Simulation summary

Calculations on the 119Sn Mössbauer spectrum of MnGaSn in I4/mmm with r2SCAN yield an isomer shift (IS) at the Sn site relative to CaSnO<sub>3</sub> or SnO<sub>2</sub> of 2.10 mm/s, a quadrupolar splitting for Sn of 0.93 mm/s, an electric field gradient V<sub>zz</sub> at Sn of -11.2 ×10²¹ V/m² and a η<sub>Q</sub>(Sn) of 0.00.
Calculations on the 119Sn Mössbauer spectrum of BaLaAu2Sn2 in P-3m1 with r2SCAN yield an isomer shift (IS) at the Sn site relative to CaSnO<sub>3</sub> or SnO<sub>2</sub> of 1.88 mm/s and a quadrupolar splitting for Sn of -0.06 mm/s.
With r2SCAN+rVV10, we obtain for the 119Sn Mössbauer effect in Rb2PbSnBi2 in P3m1, #156 an isomer shift (IS) at the Sn site relative to CaSnO<sub>3</sub> or SnO<sub>2</sub> of 2.52 mm/s, a quadrupolar splitting for Sn of 1.05 mm/s, an electric field gradient V<sub>zz</sub> at Sn of -12.7 ×10²¹ V/m² and a η<sub>Q</sub>(Sn) of 0.00.
Calculations on recoil-free γ-ray resonance absorption by tin-119 in SnZn<sub>2</sub>Hf<sub>2</sub> in Cmmm with r2SCAN yield an isomer shift (IS) at the Sn site relative to CaSnO<sub>3</sub> or SnO<sub>2</sub> of 1.56 mm/s, a quadrupolar splitting for Sn of 1.11 mm/s, an electric field gradient V<sub>zz</sub> at Sn of 11.7 ×10²¹ V/m² and a η<sub>Q</sub>(Sn) of 0.98.
Calculations on recoil-free γ-ray resonance absorption by tin-119 in SnNi<sub>2</sub>Ce<sub>2</sub> in Immm with r2SCAN yield an isomer shift (IS) at the Sn site relative to CaSnO<sub>3</sub> or SnO<sub>2</sub> of 1.66 mm/s, a quadrupolar splitting for Sn of 0.40 mm/s, an electric field gradient V<sub>zz</sub> at Sn of -4.54 ×10²¹ V/m² and a η<sub>Q</sub>(Sn) of 0.65.
Calculations on the 119Sn Mössbauer spectrum of SrPd2AlSn in P4/nmm with r2SCAN yield an isomer shift (IS) at the Sn site relative to CaSnO<sub>3</sub> or SnO<sub>2</sub> of 1.84 mm/s, a quadrupolar splitting for Sn of -0.16 mm/s, an electric field gradient V<sub>zz</sub> at Sn of 1.87 ×10²¹ V/m² and a η<sub>Q</sub>(Sn) of 0.00.
Calculations on the 119Sn Mössbauer spectrum of ZrRhIrSn in I-4m2 with r2SCAN yield an isomer shift (IS) at the Sn site relative to CaSnO<sub>3</sub> or SnO<sub>2</sub> of 1.35 mm/s, a quadrupolar splitting for Sn of -0.51 mm/s, an electric field gradient V<sub>zz</sub> at Sn of 6.19 ×10²¹ V/m² and a η<sub>Q</sub>(Sn) of 0.00.
Calculations on recoil-free γ-ray resonance absorption by tin-119 in SnPd<sub>6</sub>La<sub>2</sub>B in R-3m with r2SCAN yield an isomer shift (IS) at the Sn site relative to CaSnO<sub>3</sub> or SnO<sub>2</sub> of 1.55 mm/s, a quadrupolar splitting for Sn of 0.85 mm/s, an electric field gradient V<sub>zz</sub> at Sn of -10.3 ×10²¹ V/m² and a η<sub>Q</sub>(Sn) of 0.00.
With r2SCAN, we obtain for recoil-free γ-ray resonance absorption by tin-119 in SnTi<sub>6</sub>Hf in Amm2 an isomer shift (IS) at the Sn site relative to CaSnO<sub>3</sub> or SnO<sub>2</sub> of 1.47 mm/s, a quadrupolar splitting for Sn of 0.45 mm/s, an electric field gradient V<sub>zz</sub> at Sn of -5.03 ×10²¹ V/m² and a η<sub>Q</sub>(Sn) of 0.72.
Calculations on recoil-free γ-ray resonance absorption by tin-119 in SnScCuS<sub>3</sub> in Pnma with r2SCAN yield an isomer shift (IS) at the Sn site relative to CaSnO<sub>3</sub> or SnO<sub>2</sub> of 3.50 mm/s, a quadrupolar splitting for Sn of 1.18 mm/s, an electric field gradient V<sub>zz</sub> at Sn of -12.8 ×10²¹ V/m² and a η<sub>Q</sub>(Sn) of 0.86.
With r2SCAN+rVV10, we obtain for recoil-free γ-ray resonance absorption by tin-119 in NbSn<sub>2</sub>Cl<sub>8</sub> in C2/m an isomer shift (IS) at the Sn site relative to CaSnO<sub>3</sub> or SnO<sub>2</sub> of 4.04 mm/s, a quadrupolar splitting for Sn of 0.69 mm/s, an electric field gradient V<sub>zz</sub> at Sn of -8.24 ×10²¹ V/m² and a η<sub>Q</sub>(Sn) of 0.32.
With r2SCAN+rVV10, we obtain for the 119Sn Mössbauer spectrum of K2BaSnSb2 in Pmc21 an isomer shift (IS) at the Sn site relative to CaSnO<sub>3</sub> or SnO<sub>2</sub> of 2.48 mm/s, a quadrupolar splitting for Sn of 1.14 mm/s, an electric field gradient V<sub>zz</sub> at Sn of -13.7 ×10²¹ V/m² and a η<sub>Q</sub>(Sn) of 0.26.
Calculations on recoil-free γ-ray resonance absorption by tin-119 in SnPtHo in P-62m with r2SCAN yield an isomer shift (IS) at the Sn site relative to CaSnO<sub>3</sub> or SnO<sub>2</sub> of 1.61 mm/s, a quadrupolar splitting for Sn of -0.65 mm/s, an electric field gradient V<sub>zz</sub> at Sn of 7.38 ×10²¹ V/m² and a η<sub>Q</sub>(Sn) of 0.59.
Calculations on the 119Sn Mössbauer spectrum of NiPtCuSn in F-43m with r2SCAN yield an isomer shift (IS) at the Sn site relative to CaSnO<sub>3</sub> or SnO<sub>2</sub> of 1.21 mm/s and a quadrupolar splitting for Sn of 0.00 mm/s.
Calculations on the 119Sn Mössbauer spectrum of Pd2SnSi in P21/m with r2SCAN yield an isomer shift (IS) at the Sn site relative to CaSnO<sub>3</sub> or SnO<sub>2</sub> of 2.03 mm/s, a quadrupolar splitting for Sn of 0.56 mm/s, an electric field gradient V<sub>zz</sub> at Sn of -6.64 ×10²¹ V/m² and a η<sub>Q</sub>(Sn) of 0.26.
With r2SCAN+rVV10, we obtain for the 119Sn Mössbauer spectrum of Rb3Np3SnS8 in R-3m an isomer shift (IS) at the Sn site relative to CaSnO<sub>3</sub> or SnO<sub>2</sub> of 2.56 mm/s, a quadrupolar splitting for Sn of -0.10 mm/s, an electric field gradient V<sub>zz</sub> at Sn of 1.15 ×10²¹ V/m² and a η<sub>Q</sub>(Sn) of 0.75.